First-principles data

Compound  System  Theory  Remark  Result
bond-breaking step HCOOH* → COOH* + hydrogen adatom on molybdenum (321) with a preadsorbed (CH3)3CN density of 3.0 nm⁻²  1.67 nm² surface supercell  harmonic transition-state theory on optB88-vdW//rev-vdW-DF2  the same calculation in rev-vdW-DF2 missed its lab check on clean surfaces' barriers; the layer rearranges into a lower form than its reference; the layer has a lower arrangement that the search missed; counts from the reactant's rearranged layer; the search may have missed a lower arrangement of the layer  log10 of the forward rate constant in s⁻¹ (200 °C) 11.3; log10 of the forward rate constant in s⁻¹ (300 °C) 11.6; log10 of the forward rate constant in s⁻¹ (400 °C) 11.9; log10 of the backward rate constant in s⁻¹ (300 °C, per site at unit coverages) 4.4
reaction Ru(tmm)(CO)3* + O* → Ru(CO)3* + CH2C(CH2)CH2O* on Ru(10-11)  tmm: trimethylenemethane  harmonic transition-state theory on RPBE//rev-vdW-DF2  only an estimate, as no saddle converged  log10 of the forward rate constant in s⁻¹ (200 °C, per site at unit coverages) -6.1; log10 of the forward rate constant in s⁻¹ (300 °C, per site at unit coverages) -2.8; log10 of the forward rate constant in s⁻¹ (400 °C, per site at unit coverages) -0.4
elementary step CH2CC(O)O* + O* → CHCC(O)O* + OH* on Ir(100)  -  harmonic transition-state theory on r²SCAN+rVV10//rev-vdW-DF2  the same calculation in rev-vdW-DF2 missed its lab check on barriers  log10 of the forward rate constant in s⁻¹ (200 °C, per site at unit coverages) 2.1; log10 of the forward rate constant in s⁻¹ (300 °C, per site at unit coverages) 3.9; log10 of the forward rate constant in s⁻¹ (400 °C, per site at unit coverages) 5.1; log10 of the backward rate constant in s⁻¹ (300 °C, per site at unit coverages) 1.8
O2* → 2 O* on Me-amd-precovered Rh(111) (2.5 Me-amd nm⁻²)  1.57 nm² cell, Me-amd: N,N'-dimethylacetamidinate  harmonic transition-state theory on optB88-vdW//rev-vdW-DF2  the same calculation in rev-vdW-DF2 missed its lab check on clean surfaces' barriers  log10 of the forward rate constant in s⁻¹ (200 °C) 12.5; log10 of the forward rate constant in s⁻¹ (300 °C) 12.6; log10 of the forward rate constant in s⁻¹ (400 °C) 12.7; log10 of the backward rate constant in s⁻¹ (300 °C, per site at unit coverages) -9.0